First-principles data

Q: What does B3LYP-D4/C-PCM with no outer waters give for [Bi(C6H4O7)(H2O)3]- in aqueous media (distorted pentagonal pyramidal, singlet, ligand bound by 1 alcohol O and 2 carboxyl O; ligand, in any protonation state: citrate)?
A: The O-H bond distance (most positive H) is 0.971 Å, the zero-point energy is 467.5 kJ mol⁻¹ and the CN of Bi is 6.

Q: What does B3LYP-D4/C-PCM with no outer waters give for [Zn(C5H7O2)2(H2O)2]⁰(aq) (octahedral, singlet, ligand bound by 4 carbonyl O; ligand, in any protonation state: acetylacetonate)?
A: The O-H bond distance (most positive H) is 0.970 Å, the zero-point energy is 708.7 kJ mol⁻¹ and the CN of Zn is 6.